DFT results

Compound; Case; Theory; Remark; ⁸⁹Y isotropic hyperfine coupling constant [MHz]; Anisotropic ⁸⁹Y hyperfine parameter b (A∥ = a + 2b) [MHz]
C-type Y₂O₃; (Zr_Y–Ge_Y) defect complex, charge +1, spin 1/2, on the Y site with 6 O at a mean 2.28 Å and the Y site with 6 O at a mean 2.28 Å, about C1 symmetry, nucleus: Y with 6 O at 2.22 to 2.37 Å, 3.81 Å from the atom with the most spin; DD-PBE0 on HSE06 geometries; "this charge is never the stable one; the isotropic part lacks core polarization"; -7.32; -0.65